Simulation summary

V-Cu compound V<sub>5</sub>Cu (space group Cmmm)
functional: LDA
electronic density of states near the Fermi level (within about 0.2 eV): 1.217 states/eV per atom